First-principles data

Compound; System; Method; Remark; Isotropic ⁶⁷Zn hyperfine coupling [MHz]; Principal ⁶⁷Zn hyperfine value (smallest in size) [MHz]; Principal ⁶⁷Zn hyperfine value (middle in size) [MHz]; Principal ⁶⁷Zn hyperfine value (largest in size) [MHz]
amorphous In-Zn oxide (In:Zn = 1:1); "Zn atom (neighbours O at 1.96, 1.98, 2.00 and 2.14 Å; H at 1.72 Å; nearest metal In at 3.06 Å; 1.72 Å from the defect) at interstitial H (charge 0; as H on metal; nearest metals Zn at 1.7 Å, Zn at 1.9 Å, Zn at 2.5 Å, Zn at 3.1 Å and Zn at 3.1 Å)"; HSE06 on r2SCAN geometries; "a learned potential made the glass; the structure isn't a minimum in HSE06; the isotropic part lacks core polarization; this form is never the stable one in HSE06"; -36.8; -20.0; -39.6; -50.9